HfO2 [Pca21], N migration by the interstitial mechanism, path: the lowest for long-range travel along one line, charge -3 / DFT (PBEsol) (remark: depends on the cell's size; not checked against measurements) / diffusion barrier 1.27 eV
CuAl2 [I4/mcm, tetragonal], Cr diffusion via vacancies, substituting for Al, as a complex with a vacant Al site / r2SCAN meta-GGA (remark: not checked against measurements; an upper bound; activation energies built on it missed their lab check) / barrier to migration parallel to the (110) plane 1.02 eV / Em (3D), upper bound 1.68 eV / maximum saddle-point energy of the dopant-moving jumps, with the lowest dopant–vacancy pair as zero 0.97 eV
Mo [Im-3m, cubic], Mo divacancy / DFT (PBEsol) (remark: the same calculation in r2SCAN missed its lab check on diffusion in compounds, but not in pure metals) / diffusion barrier 1.22 eV / E_f + Em 7.19 eV
m-ZrO2, Li interstitial migration, path: the lowest for long-range travel within one plane, charge +1 / DFT (PBEsol) (remark: not checked against measurements) / diffusion barrier 1.13 eV
diffusion of the Al interstitial or interstitialcy along the Σ19 (331)[1-10] symmetric tilt grain boundary in diamond-cubic Si, q = +1 / r2SCAN meta-GGA (remark: not checked against measurements; no finite-size charge correction) / barrier height for diffusive migration along [1-10] 0.62 eV / barrier height for diffusive migration along [11-6] 1.92 eV
zinc-blende ZnS [F-43m, cubic], Cu interstitial migration, path: the lowest for long-range travel, charge +1 / DFT (PBEsol) (remark: not checked against measurements) / diffusion barrier 0.47 eV / migration volume (positive if pressure raises the barrier) -1.6 Å^3 / dE_m/dε for in-plane biaxial strain, (001) plane (ε > 0 in tension, min. over orientations) 5 meV/% / dE_m/dε for in-plane biaxial strain, (001) plane (ε > 0 in tension, max. over orientations) 9 meV/% / minimum strain derivative of the migration barrier over orientations, uniaxial stress along [110] (tensile strain positive) -1 meV/% / maximum strain derivative of the migration barrier over orientations, uniaxial stress along [110] (tensile strain positive) 10 meV/%
Li adatom on L12 Al3Li(110) (Al/Li-terminated), outermost atoms shifted to the lowest-energy configuration found without enlarging the as-cut cell / DFT (PBEsol) (remark: the same calculation in r2SCAN missed its lab check on pure metals' adatoms; this form of the face wouldn't be stable in equilibrium) / Em∥, migration barrier in the [001] direction 0.50 eV / activation energy for migration across [001] 0.50 eV
bixbyite In2O3 [Ia-3], Ca migration by the vacancy mechanism, path: the lowest for long-range travel, on In's site, paired with a vacancy of In, charge -4 / HSE06 hybrid DFT (remark: the pair may not be bound; not checked against measurements) / diffusion barrier 2.18 eV
4H-SiC, Cl interstitial migration, path: the lowest for long-range travel within one plane, charge +1 / r2SCAN meta-GGA (remark: not checked against measurements) / diffusion barrier 1.98 eV / migration volume (positive if pressure raises the barrier) 2.2 Å^3 / ∂Em/∂ε_biax in the (001) plane, tensile strain positive -330 meV/% / minimum strain derivative of the migration barrier over orientations, uniaxial stress along [100] (tensile strain positive) -198 meV/% / maximum strain derivative of the migration barrier over orientations, uniaxial stress along [100] (tensile strain positive) 0 meV/%
beta-Ga2O3 [C2/m, monoclinic], Ti–vacancy pair moving on the Ga sublattice, path: the lowest for long-range travel along one line, charge -2 / r2SCAN meta-GGA (remark: not checked against measurements) / diffusion barrier 2.51 eV / migration volume (positive if pressure raises the barrier) 4.2 Å^3 / ∂Em/∂ε_biax in the (001) plane, tensile strain positive 11 meV/% / dE_m/dε (uniaxial stress ∥ [100], tensile ε > 0) 77 meV/%
NbC [Fm-3m], Co migration by the vacancy mechanism, on C's site, paired with a vacancy of C / RPBE on r2SCAN geometries (remark: not checked against measurements; the ideal crystal is unstable in this method; activation energies built on it missed their lab check) / activation energy for migration in three dimensions 2.14 eV / maximum saddle-point energy of the dopant-moving jumps, with the lowest dopant–vacancy pair as zero 1.18 eV
OsAl [Pm-3m], Al on Os's site paired with one Os vacancy / r2SCAN meta-GGA (remark: this method missed its lab check on diffusion in compounds; uses lower magnetic states in which it wasn't relaxed) / diffusion barrier 2.95 eV / diffusion activation energy Q, E_f + Em, stoichiometric composition at 300 °C 5.24 eV / migration barrier relative to the lowest metastable state along the path 2.78 eV